Calculated properties

DFT (PBE) run on Na6GeS (P-6m2), at 1 GPa finished: cell volume per atom = 24.8 Å³/atom
DFT (PBE) run on kagome Sn6Mn6Lu (P6/mmm), FM ordering finished: magnetic moment = 0.99 μB per atom
DFT (PBEsol) run on Mn2CsP2 (I4/mmm) finished: heat of formation = -0.53 eV atom⁻¹
DFT (PBEsol) run on IrCoSi2 (P4/mmm) finished: heat of formation = -0.46 eV atom⁻¹
r2SCAN meta-GGA run on CV2 (P-3m1), (0001) plane strained biaxially by +1.5% finished: density of electronic states g(E) within roughly 0.2 eV on either side of the Fermi level = 0.441 states/eV per atom, average band velocity magnitude at EF = 2.313 10⁵ m/s, E_strain = 8.399 meV per atom, average in-plane stress (tensile positive) = 8.028 GPa
r2SCAN meta-GGA run on W2MoReS8 (P3m1), at 8 GPa finished: calculated band gap = 0.00 eV
GW (G0W0 from PBE) run on Mg2CaSb2 (P-3m1) finished: calculated lowest direct bandgap = 2.047 eV
DFT (PBE) run on B2 MnNi, same cell size and shape as NiZn finished: mean nearest-neighbour distance = 2.504 Å, mean distance d_avg of the 8 nearest atoms from the Mn site = 2.504 Å
DFT (PBEsol) run on ZnCu5 (P-3m1), (11-20) plane strained biaxially by -2.4% finished: unit-cell parameter a = 2.524 Å, c = 12.15 Å, calculated density = 9.264 g/cm³, mean nearest-neighbour distance = 2.474 Å, smallest first-neighbour distance of zinc = 2.521 Å, distance from zinc to the furthest atom in its first coordination sphere = 2.621 Å
r2SCAN meta-GGA run on IrMoGe2 (P21) finished: smallest first-neighbour distance of molybdenum = 2.498 Å, distance from molybdenum to the furthest atom in its first coordination sphere = 3.099 Å
DFT (PBE) run on PdFe2 (Fmmm), on the lattice of MnFe2 finished: mean nearest-neighbour distance = 2.357 Å, mean distance d_avg of the 8 nearest atoms from the Pd site = 2.474 Å
r2SCAN meta-GGA run on Cs2Sb2Co2O7 (C2/m) finished: magnetic moment = 0.00 μB per atom
DFT (PBEsol) run on ordered Ge0.25Si0.75 (Pmm2), under 2 GPa pressure finished: calculated band gap = 0.30 eV
r²SCAN+rVV10 run on InAg (P-6m2), (11-20) plane strained biaxially by +2% finished: calculated band gap = 0.00 eV
r2SCAN meta-GGA run on K2Sn2CS (P3m1) (remark: doubtful: it includes the strain energy of another functional's geometry) finished: heat of formation = 0.05 eV atom⁻¹
r2SCAN meta-GGA run on Al8Fe4Gd (I4/mmm), (001) plane strained biaxially by -0.8% finished: density of electronic states g(E) within roughly 0.4 eV on either side of the Fermi level = 0.482 states/eV per atom, spin polarization P close to the Fermi level = -38.71 %, max. atomic spin moment ms = 6.965 μB